Calculated properties

At the LAK on r²SCAN geometries level, an O atom (bonded to 3 Ga; 3.92 Å from the defect) at interstitial H (charge -1; as a hydroxyl; nearest metals Ga at 2.4 Å, Zn at 2.7 Å, Ga at 2.7 Å, Ga at 3.0 Å and Zn at 3.1 Å) in amorphous GaZnO_x (Ga/Zn = 2/1) (remark: such values missed their lab check; a learned potential made the glass; metals trap two of the electrons) shows a quadrupole coupling C_Q of ¹⁷O of 5.50 MHz.
According to DFT (r2SCAN), an O atom (bonded to 3 Ga; 3.27 Å from the defect) at interstitial H (charge +1; as a hydroxyl; nearest metals Ga at 2.3 Å, Ga at 2.5 Å, Ga at 2.5 Å, Ga at 2.7 Å and Ga at 3.2 Å) in amorphous InGaO_x (In/Ga = 1/5) (remark: such values missed their lab check; a learned potential made the glass) has a quadrupole coupling C_Q of ¹⁷O of 3.17 MHz and a field-gradient asymmetry η of 0.63.
At the LAK on r²SCAN geometries level, an O atom (neighbours In at 2.05 Å (which has 5 O), In at 2.06 Å (5 O), In at 2.16 Å (6 O); 2.6 Å from the defect) at an O vacancy (charge +2; the missing O was bonded to 4 In; nearest metals In at 2.3 Å, In at 2.4 Å, In at 2.5 Å, In at 2.8 Å and In at 3.0 Å) in amorphous In-Ga oxide (In:Ga = 2:1) (remark: such values missed their lab check; a learned potential made the glass) shows a quadrupole coupling C_Q of ¹⁷O of 4.01 MHz and a field-gradient asymmetry η of 0.79.
At the LAK on r²SCAN geometries level, an O atom (bonded to 2 In, 1 Ga and 1 Zn; 3.39 Å from the defect) at an O vacancy holding one H (charge +1; as H on metal; the missing O was bonded to 2 Ga; nearest metals Ga at 1.8 Å, Ga at 2.4 Å, Zn at 2.7 Å, Ga at 2.9 Å and Zn at 3.0 Å) in amorphous mixed oxide of indium, gallium and zinc in the atomic proportions 1:4:1 (remark: such values missed their lab check; a learned potential made the glass) shows a quadrupole coupling C_Q of ¹⁷O of -3.06 MHz.
According to HSE06 on r²SCAN geometries, an O atom (bonded to 1 In, 1 Ga and 1 Zn; 3.00 Å from the defect) at an O vacancy holding two H (charge +2; as one H on metal and a hydroxyl; the missing O was bonded to 1 In, 1 Ga and 1 Zn; nearest metals Ga at 1.7 Å, In at 2.3 Å, Zn at 2.4 Å, In at 3.3 Å and Zn at 3.4 Å) in amorphous mixed oxide of indium, gallium and zinc in the atomic proportions 2:1:2 (remark: such values missed their lab check; a learned potential made the glass) has a quadrupole coupling C_Q of ¹⁷O of 4.27 MHz.
At the HSE06 on r²SCAN geometries level, an O atom (bonded to 4 Zn; 3.86 Å from the defect) at an O vacancy holding one H (charge -1; as H on metal; the missing O was bonded to 1 Ga and 3 Zn; nearest metals Zn at 1.5 Å, Ga at 1.7 Å, Zn at 2.0 Å, Zn at 2.3 Å and Ga at 3.4 Å) in amorphous In-Ga-Zn oxide (In:Ga:Zn = 1:3:6) (remark: such values missed their lab check; a learned potential made the glass; metals trap two of the electrons, and in HSE06 such forms are almost never as stable as charge +1) shows a quadrupole coupling C_Q of ¹⁷O of 4.43 MHz.
According to r²SCAN with semicore states, an O atom (bonded to 4 In at 2.07 to 2.33 Å) in amorphous In-Zn oxide (In:Zn = 2:1) (defect-free, quenched sample 6) (remark: such values missed their lab check; a learned potential made the glass) has a quadrupole coupling C_Q of ¹⁷O of -2.63 MHz.
According to LAK on r²SCAN geometries, an O atom (bonded to 2 In and 2 Zn at 1.97 to 2.25 Å) in amorphous mixed oxide of indium, gallium and zinc in the atomic proportions 1:1:4 (pristine, quenched model 6) (remark: such values missed their lab check; a learned potential made the glass) has a quadrupole coupling C_Q of ¹⁷O of -2.25 MHz.
According to HSE06 on r²SCAN geometries, an O atom (bonded to 1 In and 3 Zn; 2.60 Å from the defect) at two interstitial H from a split H2 (charge 0; as one H on metal and a hydroxyl; the metals nearest to either H are Zn at 1.7 Å, Zn at 1.8 Å, Zn at 2.2 Å, In at 2.6 Å and In at 2.8 Å) in amorphous In-Ga-Zn oxide (In:Ga:Zn = 2:1:3) (remark: such values missed their lab check; a learned potential made the glass) has a quadrupole coupling C_Q of ¹⁷O of -2.41 MHz.
At the DFT (r2SCAN) level, an O atom (bonded to 2 Ga and 1 Zn; 3.66 Å from the defect) at an O vacancy holding one H (charge -1; as H on metal; the missing O was bonded to 3 Ga; nearest metals Ga at 1.6 Å, Ga at 2.1 Å, Ga at 2.2 Å, Zn at 3.2 Å and Ga at 3.6 Å) in amorphous GaZnO_x (Ga/Zn = 5/1) (remark: such values missed their lab check; a learned potential made the glass; metals trap two of the electrons) shows a quadrupole coupling C_Q of ¹⁷O of 4.37 MHz and a field-gradient asymmetry η of 0.30.
At the LAK on r²SCAN geometries level, an O atom (bonded to 2 Ga and 1 Zn; 3.34 Å from the defect) at interstitial H (charge -1; as a hydroxyl; nearest metals Zn at 2.5 Å, Ga at 2.5 Å, Ga at 2.6 Å, Zn at 2.9 Å and Ga at 3.1 Å) in amorphous In-Ga-Zn oxide (In:Ga:Zn = 1:2:1) (remark: such values missed their lab check; a learned potential made the glass; it may ionize in a larger cell; metals trap two of the electrons, and in HSE06 such forms are almost never as stable as charge +1; includes a lasting rearrangement of the glass) shows a quadrupole coupling C_Q of ¹⁷O of 4.55 MHz.
At the r²SCAN with semicore states level, an O atom (bonded to 3 In at 2.05 to 2.16 Å) in amorphous mixed oxide of indium, gallium and zinc in the atomic proportions 5:1:6 (pristine, quenched model 5) (remark: such values missed their lab check; a learned potential made the glass) shows a quadrupole coupling C_Q of ¹⁷O of 5.61 MHz.
According to HSE06 on r²SCAN geometries, an O atom (bonded to 2 In and 1 Ga; 3.60 Å from the defect) at an O vacancy holding one H (charge +1; as H on metal; the missing O was bonded to 2 In and 2 Zn; nearest metals Zn at 1.7 Å, Zn at 1.8 Å, In at 2.5 Å, In at 2.7 Å and Zn at 3.6 Å) in amorphous mixed oxide of indium, gallium and zinc in the atomic proportions 3:1:1 (remark: such values missed their lab check; a learned potential made the glass) has a quadrupole coupling C_Q of ¹⁷O of 6.28 MHz.
At the r²SCAN with semicore states level, an O atom (bonded to 1 Ga and 3 Zn at 1.87 to 2.09 Å) (the higher in coupling of 2 such) in amorphous GaZnO_x (Ga/Zn = 1/5) (pristine, quenched model 4) (remark: such values missed their lab check; a learned potential made the glass; the sign means little, as η is near 1) shows a quadrupole coupling C_Q of ¹⁷O of 2.72 MHz.
According to HSE06 on r²SCAN geometries, an O atom (bonded to 1 In, 1 Ga and 2 Zn; 3.15 Å from the defect) at interstitial H (charge -1; as a hydroxyl; nearest metals In at 2.5 Å, In at 2.5 Å, Zn at 2.5 Å, In at 2.8 Å and In at 3.0 Å) in amorphous In-Ga-Zn oxide (In:Ga:Zn = 4:1:1) (remark: such values missed their lab check; a learned potential made the glass; metals trap two of the electrons, and in HSE06 such forms are almost never as stable as charge +1; includes a lasting rearrangement of the glass) has a quadrupole coupling C_Q of ¹⁷O of -1.41 MHz.
According to HSE06 on r²SCAN geometries, an O atom (bonded to 3 In and 1 Ga; 3.91 Å from the defect) at an O vacancy with one H 2.7 Å away (charge -1; as H on metal; the missing O was bonded to 1 In, 1 Ga and 1 Zn; the metals nearest to the vacant site are In at 1.3 Å, Ga at 1.6 Å, Zn at 2.7 Å, In at 3.1 Å and Ga at 3.4 Å) in amorphous InGaZnO4 (cooled at 270 K/ps) (remark: such values missed their lab check; a learned potential made the glass; metals trap two of the electrons, and in HSE06 such forms are almost never as stable as charge +1) has a quadrupole coupling C_Q of ¹⁷O of -1.57 MHz.
At the LAK on r²SCAN geometries level, an O atom (neighbours Ga at 1.91 Å (which has 4 O), Ga at 2.03 Å (5 O), In at 2.31 Å (6 O), In at 2.34 Å (5 O); 2.53 Å from the defect) at an O vacancy holding one H (charge +1; as H on metal; the missing O was bonded to 3 In and 1 Ga; nearest metals In at 2.0 Å, In at 2.1 Å, Ga at 2.1 Å, In at 2.7 Å and Ga at 3.7 Å) in amorphous InGaO_x (In/Ga = 3/1) (remark: such values missed their lab check; a learned potential made the glass) shows a quadrupole coupling C_Q of ¹⁷O of 2.34 MHz and a field-gradient asymmetry η of 0.65.
At the DFT (r2SCAN) level, an O atom (bonded to 4 In; 3.96 Å from the defect) at two interstitial H from a split H2 (charge 0; as one H on metal and a hydroxyl; the metals nearest to either H are In at 1.8 Å, Zn at 2.3 Å, In at 2.6 Å, In at 2.8 Å and In at 3.2 Å) in amorphous In-Zn oxide (In:Zn = 5:1) (remark: such values missed their lab check; a learned potential made the glass) shows a quadrupole coupling C_Q of ¹⁷O of 1.84 MHz and a field-gradient asymmetry η of 0.21.
At the HSE06 on r²SCAN geometries level, an O atom (bonded to 1 In and 2 Ga; 3.39 Å from the defect) at interstitial H (charge +1; as a hydroxyl; nearest metals Ga at 2.4 Å, Ga at 2.6 Å, In at 2.7 Å, Ga at 2.8 Å and Ga at 3.0 Å) in amorphous mixed oxide of indium, gallium and zinc in the atomic proportions 2:3:1 (remark: such values missed their lab check; a learned potential made the glass) shows a quadrupole coupling C_Q of ¹⁷O of 5.46 MHz.
At the r²SCAN with semicore states level, an O atom (bonded to 3 Ga at 1.86 to 1.90 Å) in amorphous form of Ga2O3 (pristine, quenched model 5) (remark: such values missed their lab check; a learned potential made the glass) shows a quadrupole coupling C_Q of ¹⁷O of 6.85 MHz.
At the HSE06 on r²SCAN geometries level, an O atom (bonded to 2 In and 1 Ga; to 2 In and 2 Ga without the defect; 2.90 Å from the defect) at interstitial H (charge -1; as a hydroxyl; nearest metals Zn at 2.2 Å, Zn at 2.4 Å, Zn at 2.5 Å, In at 3.0 Å and In at 3.1 Å) in amorphous mixed oxide of indium, gallium and zinc in the atomic proportions 3:2:1 (remark: such values missed their lab check; a learned potential made the glass; the structure isn't a minimum in HSE06; it may ionize in a larger cell; metals trap two of the electrons, and in HSE06 such forms are almost never as stable as charge +1) shows a quadrupole coupling C_Q of ¹⁷O of 4.73 MHz.
According to DFT (r2SCAN), an O atom (of a hydroxyl; neighbours Zn at 1.92 Å (which has 4 O), Zn at 1.93 Å (3 O); H at 0.994 Å; 0.99 Å from the defect) at interstitial H (charge -1; as a hydroxyl; nearest metals Zn at 2.5 Å, Zn at 2.5 Å, Zn at 2.5 Å, Zn at 2.6 Å and Zn at 3.1 Å) in amorphous InZnO_x (In/Zn = 1/5) (remark: such values missed their lab check; a learned potential made the glass; it may ionize in a larger cell; metals trap two of the electrons, and in HSE06 such forms are almost never as stable as charge +1) has a quadrupole coupling C_Q of ¹⁷O of -4.90 MHz and a field-gradient asymmetry η of 0.86.
At the r²SCAN with semicore states level, an O atom (bonded to 3 Ga at 1.84 to 1.92 Å) in amorphous InGaO_x (In/Ga = 1/2) (pristine, quenched model 5) (remark: such values missed their lab check; a learned potential made the glass) shows a quadrupole coupling C_Q of ¹⁷O of -3.56 MHz.
At the HSE06 on r²SCAN geometries level, an O atom (bonded to 2 In, 1 Ga and 1 Zn; 3.22 Å from the defect) at an O vacancy (charge +2; the missing O was bonded to 1 Ga and 3 Zn; nearest metals Zn at 1.7 Å, Zn at 2.4 Å, Ga at 2.4 Å, Zn at 3.0 Å and Ga at 3.3 Å) in amorphous mixed oxide of indium, gallium and zinc in the atomic proportions 1:1:2 (remark: such values missed their lab check; a learned potential made the glass; includes a lasting rearrangement of the glass; the sign means little, as η is near 1) shows a quadrupole coupling C_Q of ¹⁷O of 1.94 MHz.
According to HSE06 on r²SCAN geometries, an O atom (bonded to 1 Ga and 2 Zn; 3.92 Å from the defect) at interstitial H (charge -1; as a hydroxyl; nearest metals Zn at 2.4 Å, Ga at 2.5 Å, Ga at 2.6 Å, Zn at 2.6 Å and Ga at 2.9 Å) in amorphous GaZnO_x (Ga/Zn = 1/1) (remark: such values missed their lab check; a learned potential made the glass; metals trap two of the electrons) has a quadrupole coupling C_Q of ¹⁷O of 5.34 MHz.
At the HSE06 on r²SCAN geometries level, an O atom (bonded to 4 In; 3.96 Å from the defect) at an O vacancy holding two H (charge 0; as two H on metals; the missing O was bonded to 4 In; nearest metals In at 2.1 Å, In at 2.2 Å, In at 2.4 Å, In at 2.9 Å and In at 3.9 Å) in amorphous form of In2O3 (remark: such values missed their lab check; a learned potential made the glass) shows a quadrupole coupling C_Q of ¹⁷O of 2.35 MHz.
At the LAK on r²SCAN geometries level, an O atom (bonded to 5 Zn; 3.42 Å from the defect) at an O vacancy holding one H (charge +1; as H on metal; the missing O was bonded to 1 In and 3 Zn; nearest metals Zn at 1.8 Å, Zn at 2.0 Å, In at 2.4 Å, Zn at 2.5 Å and Zn at 3.0 Å) in amorphous InZnO_x (In/Zn = 1/3) (remark: such values missed their lab check; a learned potential made the glass; the sign means little, as η is near 1) shows a quadrupole coupling C_Q of ¹⁷O of -1.32 MHz.
At the LAK on r²SCAN geometries level, an O atom (bonded to 1 Ga and 2 Zn at 1.79 to 1.97 Å) in amorphous GaZnO_x (Ga/Zn = 1/2) (pristine, quenched model 5) (remark: such values missed their lab check; a learned potential made the glass) shows a quadrupole coupling C_Q of ¹⁷O of 5.06 MHz.
According to LAK on r²SCAN geometries, an O atom (bonded to 2 In and 2 Ga; 3.08 Å from the defect) at interstitial H (charge -1; as a hydroxyl; nearest metals Ga at 2.3 Å, Ga at 2.6 Å, In at 2.6 Å, In at 2.9 Å and Ga at 3.1 Å) in amorphous In-Ga oxide (In:Ga = 1:1) (remark: such values missed their lab check; a learned potential made the glass; metals trap two of the electrons, and in HSE06 such forms are almost never as stable as charge +1; includes a lasting rearrangement of the glass) has a quadrupole coupling C_Q of ¹⁷O of -3.68 MHz.